| Crystal | Symmetry | Theory | Remark | Result |
|---|---|---|---|---|
| WTeS | F4̄3m | r2SCAN | - | perceptual lightness L* 62; CIELAB a* -7; colour coordinate b* 0.00; metric chroma C*ab 7 |
| BaCa₂Ag₂ | I4/mmm | r2SCAN | - | modulus of the calcium nuclear quadrupole coupling e²Qq/h 0.072 MHz; position of the highest-frequency peak in the calcium NQR spectrum 0.015 MHz; Vzz(Ag) -6.65 ×10²¹ V/m²; electric field gradient asymmetry η at the silver nucleus 0.00 |
| Li₃Ce₂HfS₆ | C2/m | r2SCAN | - | calculated band gap with SOC 0.00 eV |
| LaYbSe3 | Cmcm | r2SCAN+rVV10 | - | Fermi-level DOS projected onto La 5d orbitals (per eV per La atom) 0.014; Fermi-level DOS projected onto La 4f orbitals (per eV per La atom) 0.013; Fermi-level DOS projected onto Yb 5d orbitals (per eV per Yb atom) 0.017; Fermi-level DOS projected onto Yb 4f orbitals (per eV per Yb atom) 1.11; Fermi-level DOS projected onto Se 4p orbitals (per eV per Se atom) 0.10 |
| Hf₂PS | R3m | r2SCAN | - | mean Hf Bader volume 14.0 Å3; mean P Bader volume 21.2 Å3; mean S Bader volume 21.5 Å3 |
| Cu₂Ag₅Au₅ | C2/m | r2SCAN | - | density of states at the Fermi energy 0.24 per eV per atom |
| Rh₃AgZn₄ | P4/mmm | r2SCAN | - | avg. Im ε_inter for λ from 800 to 2500 nm 27 |
| HoNi4Cd | F-43m | r2SCAN | - | C11 227 GPa; C12 110 GPa; C44 78.9 GPa |
| RbCmW₂O₈ | C2/c | r2SCAN | - | Cm spin moment magnitude (with SOC) 6.24 μB |
| ZnInPS | R3m | r2SCAN | - | C11 119 GPa; C12 46.6 GPa; C13 40.0 GPa; C33 131 GPa; C44 28.2 GPa; C14 -10.9 GPa |
| BH₃Se | Pmc2₁ | r2SCAN+rVV10 | - | electron band mass 0.69 m_e |
| ScAu₈Zn₂ | C2/m | r2SCAN | - | avg. Im ε_inter for λ from 800 to 2500 nm 48 |
| C₆H₁₈Cl₂N₁₈O₄Zn | P3 | r2SCAN+rVV10 shifted to the HSE06 gap | - | no(589 nm) 1.69; index of refraction along c at a wavelength of 589 nm 1.76 |
| MgTaPd₄ | C2/m | r2SCAN | - | average Bader charge of Mg 1.59 e; average Bader charge of Ta 1.36 e; average Bader charge of Pd -0.74 e |
| Ba₂SrY₂Cu₂PtO₁₀ | C2/m | HSE06 | - | calculated electronic band gap 3.55 eV |
| BaYCrO₄ | Pnma | r2SCAN+U shifted to the HSE06 gap | - | photon energy at which the direct absorption coefficient reaches 1 μm⁻¹ 3.20 eV; calculated E_onset − Eg 0.08 eV; photon energy at which the direct absorption coefficient reaches 10 μm⁻¹ 4.97 eV; α at 589 nm (direct transitions only) 0.00 per μm; ideal solar cell efficiency η (thickness L = 0.5 μm, direct absorption) 2.3 % |
| CsPu₃O₉ | P1̄ | r2SCAN+U | - | energy above hull (E_hull) 91 meV per atom; D_calc 7.49 g/cm^3 |
| PbPu₂O₆ | C2/m | r2SCAN shifted to the HSE06 gap | - | refractive index (589 nm, 23° from c) 2.00; refractive index along the b axis at 589 nm 2.09; n (λ = 589 nm, E at 59° to a) 2.39 |
| ordered CdSiAs₁.₅P₀.₅ | C2 | r2SCAN | - | Pugh's ductility index (B/G) 1.97; longitudinal acoustic velocity 5.01 km s⁻¹; shear wave velocity 2.76 km s⁻¹; average speed of sound 3.07 km s⁻¹; θD 321 K; minimum lattice thermal conductivity κ_min 0.72 W/mK |
| KPaBr₅ | C2/c | r2SCAN+rVV10 | - | total magnetic moment per atom 0.00 μ_B/atom |
| Ca₅Cu₂In | I4/mcm | r2SCAN | metallic, and in good metals electrons carry most of the heat | Pugh's ductility index (B/G) 2.07; longitudinal acoustic velocity 4.13 km s⁻¹; shear wave velocity 2.24 km s⁻¹; average speed of sound 2.50 km s⁻¹; θD 243 K; minimum lattice thermal conductivity κ_min 0.51 W/mK |
| CsMgScI₆ | P312 | HSE06 | - | calculated electronic band gap 3.52 eV |
| LiCeBiS₄ | Imma | r2SCAN+rVV10 | - | density-of-states mass of conduction electrons 31 m_e; Nc at room temperature 4.3e+21 cm^-3; ΔE to next CB 0.00 eV; valence-band hole effective mass 1.3 m_e; effective hole mass for density of states calculations 2.6 m_e; valence-band effective DOS at room temperature 1e+20 cm^-3 |
| BaSrTa₂O₇ | Immm | r2SCAN | - | density-of-states mass of conduction electrons 1.2 m_e; Nc at room temperature 3.5e+19 cm^-3; ΔE to next CB 0.10 eV; valence-band hole effective mass 2.5 m_e; effective hole mass for density of states calculations 5.5 m_e; valence-band effective DOS at room temperature 3.2e+20 cm^-3 |